Computed values

RuCuCo [P3m1, No. 156] was studied in TM, where its density of states within about 0.2 eV of the Fermi level equals 0.879 states/eV per atom, its spin polarisation near the Fermi level equals -19.94 % and its largest spin moment on one atom equals 1.753 μB.